First-principles data

| Formula | Space group | System | Method | Result |
|---|---|---|---|---|
| Au2Cu | P-3m1, no. 164 | substitutional In impurity at the Au site, 1 in 18 | DFT-PBEsol | density of states within about 0.4 eV of the Fermi level 0.302 states/eV per atom |
| Zr2Nb3C2N3 | Cm, no. 8 | - | DFT (LDA) | density of states within about 0.4 eV of the Fermi level 0.335 states/eV per atom |
| SnPb2CGe2 | P3m1, no. 156 | - | PW91 | density of states within about 0.4 eV of the Fermi level 0.234 states/eV per atom |
| V2CoNiSi8 | C2/m, no. 12 | - | MS2 | density of states within about 0.4 eV of the Fermi level 0.437 states/eV per atom |
| Co5Pt4Pd | P4/mmm, no. 123 | substitutional Au impurity at the Pt site (site 1 of 2), 25% Au | MS2 | density of states within about 0.4 eV of the Fermi level 0.640 states/eV per atom; spin polarisation near the Fermi level -39.90 %; net spin moment of the cell 10.67 μB; largest spin moment on one atom 1.956 μB |
| Lu3ScS4 | Pm-3m, no. 221 | - | DFT-PBE | density of states within about 0.4 eV of the Fermi level 0.454 states/eV per atom; shear modulus (Hill average) 45.59 GPa; Young's modulus (Hill average) 118.9 GPa; highest zone-centre vibration of the computed cell 297.2 cm⁻¹; energy of mixing from ScS and LuS in the Fm-3m structure 2.462 meV/atom; Poisson's ratio (Hill average) 0.304 |
| RuPtCu2Al8 | C222 | neutral Pt-on-Cu antisite (next to 8 Al and 2 Ru), 36-atom cell | DFT (LDA) | density of states within about 0.4 eV of the Fermi level 0.417 states/eV per atom |
| TaNbN2 | P-6 | - | RPBE | density of states within about 0.4 eV of the Fermi level 0.137 states/eV per atom |
| ScSn2 | I4_1/amd, no. 141 | substitutional Hf impurity at the Sc site, 25% Hf | DFT-PBE | density of states within about 0.4 eV of the Fermi level 0.444 states/eV per atom |
| Ta3VW2N6 | Pmm2, no. 25 | substitutional O impurity at the N site (next to 4 Ta and 2 W), 8.33% O | DFT-PBEsol | density of states within about 0.4 eV of the Fermi level 0.399 states/eV per atom |
| Ta4MoWC2N4 | Cm, no. 8 | - | DFT (r2SCAN) | density of states within about 0.4 eV of the Fermi level 0.165 states/eV per atom; energy of mixing from Ta2WCN2 and Ta2MoCN2 in the Pm structure -1.115 meV/atom |
| copper aluminum ditelluride | R-3m, no. 166 | - | MS2 | density of states within about 0.4 eV of the Fermi level 0.373 states/eV per atom |